When ZnSiAsP (Cc, monoclinic) (carriers: electrons) is calculated with PBEsol, with the gap widened to HSE06's, the ion-clamped dielectric constant (E$_{g}$ increased to the HSE06 value) is 10.2 and the static dielectric constant with the band gap corrected to the HSE06 value is 11.9.
We ran PBEsol, with the gap widened to HSE06's on BaSm2PtO5 (P4/mbm) (remark: 4f levels left out) and found that its ion-clamped dielectric constant (E$_{g}$ increased to the HSE06 value) is 4.9 and its static dielectric constant with the band gap corrected to the HSE06 value is 32.2.
We ran PBEsol, with the gap widened to HSE06's on LuBiO$_{3}$ (R3c, rhombohedral) and found that its ion-clamped dielectric constant (E$_{g}$ increased to the HSE06 value) is 4.4 and its static dielectric constant with the band gap corrected to the HSE06 value is 15.8.
When Cd$_{3}$BeSe$_{4}$ (P$\bar{4}$3m, cubic) is calculated with PBEsol, with the gap widened to HSE06's, the ion-clamped dielectric constant (E$_{g}$ increased to the HSE06 value) is 6.1 and the static dielectric constant with the band gap corrected to the HSE06 value is 9.4.
When ZnIn$_{2}$SnP$_{4}$ (I$\bar{4}$2m, tetragonal) is calculated with PBEsol, with the gap widened to HSE06's, the ion-clamped dielectric constant (E$_{g}$ increased to the HSE06 value) is 9.7 and the static dielectric constant with the band gap corrected to the HSE06 value is 12.3.
When Sr3CaS4 (Cmmm) is calculated with PBEsol, with the gap widened to HSE06's, the ion-clamped dielectric constant (E$_{g}$ increased to the HSE06 value) is 4.3 and the static dielectric constant with the band gap corrected to the HSE06 value is 12.2.
When chalcopyrite-type NaPN$_{2}$ is calculated with PBEsol, with the gap widened to HSE06's, the ion-clamped dielectric constant (E$_{g}$ increased to the HSE06 value) is 3.6 and the static dielectric constant with the band gap corrected to the HSE06 value is 9.2.
We ran PBEsol, with the gap widened to HSE06's on Ag2CO3 (P21/m) and found that its ion-clamped dielectric constant (E$_{g}$ increased to the HSE06 value) is 4.1 and its static dielectric constant with the band gap corrected to the HSE06 value is 15.5.
When BaHfN2 (P4/nmm) is calculated with PBEsol, with the gap widened to HSE06's, the ion-clamped dielectric constant (E$_{g}$ increased to the HSE06 value) is 6.2 and the static dielectric constant with the band gap corrected to the HSE06 value is 31.4.
When Zn$_{2}$GeSe$_{4}$ (I$\bar{4}$2m, tetragonal) is calculated with PBEsol, with the gap widened to HSE06's, the ion-clamped dielectric constant (E$_{g}$ increased to the HSE06 value) is 6.4 and the static dielectric constant with the band gap corrected to the HSE06 value is 9.4.
When RbNbO$_{3}$ (P4mm, tetragonal) is calculated with PBEsol, with the gap widened to HSE06's, the ion-clamped dielectric constant (E$_{g}$ increased to the HSE06 value) is 3.7 and the static dielectric constant with the band gap corrected to the HSE06 value is 31.0.
When Mg3SbN (Pm-3m) (carriers: holes) is calculated with PBEsol, with the gap widened to HSE06's, the ion-clamped dielectric constant (E$_{g}$ increased to the HSE06 value) is 11.3 and the static dielectric constant with the band gap corrected to the HSE06 value is 27.9.
When Ag$_{2}$GaAlS$_{4}$ (I$\bar{4}$, tetragonal) is calculated with PBEsol, with the gap widened to HSE06's, the ion-clamped dielectric constant (E$_{g}$ increased to the HSE06 value) is 5.5 and the static dielectric constant with the band gap corrected to the HSE06 value is 8.4.
We ran PBEsol, with the gap widened to HSE06's on CsZnP (P6$_{3}$/mmc, hexagonal) and found that its ion-clamped dielectric constant (E$_{g}$ increased to the HSE06 value) is 7.9 and its static dielectric constant with the band gap corrected to the HSE06 value is 13.6.
When defect chalcopyrite CdAl$_{2}$Se$_{4}$ (I$\bar{4}$, tetragonal) is calculated with PBEsol, with the gap widened to HSE06's, the ion-clamped dielectric constant (E$_{g}$ increased to the HSE06 value) is 5.5 and the static dielectric constant with the band gap corrected to the HSE06 value is 8.3.
We ran PBEsol, with the gap widened to HSE06's on InSnO3 (P-31m) and found that its ion-clamped dielectric constant (E$_{g}$ increased to the HSE06 value) is 4.0 and its static dielectric constant with the band gap corrected to the HSE06 value is 11.2.